compound	space group	theory	E_surf [J m-2]
SiCCl₃F₃ (110) surface	C2/m	DFT-r2SCAN	0.03